hexagonal AlTa₂C [P6₃/mmc], migration of the boron interstitial, ground state: B on a C site with the C kicked out, highest-energy saddle of migration within (001), B next to 3 Al + 2 Ta / DFT (r2SCAN) / d_min(B-Al) 2.06 Å / d_min(B-Ta) 2.30 Å / distance from B to the nearest ideal Al lattice site 1.54 Å / B jump distance 1.78 Å
tetragonal Al₃Nb [I4/mmm], migration of the boron interstitial, highest-energy transition state of (001) in-plane migration, B with 4 Al and 2 Nb neighbors / DFT (r2SCAN) / d_min(B-Al) 1.94 Å / d_min(B-Nb) 2.19 Å / distance from B to the nearest ideal Al lattice site 1.43 Å / B jump distance 2.38 Å
hexagonal AlV₂C [P6₃/mmc], migration of the boron interstitial, highest-energy transition state of (001) in-plane migration, B with 4 Al and 2 V neighbors / DFT (r2SCAN) / d_min(B-Al) 1.99 Å / d_min(B-V) 2.20 Å / distance from B to the nearest ideal Al lattice site 1.44 Å / B jump distance 1.66 Å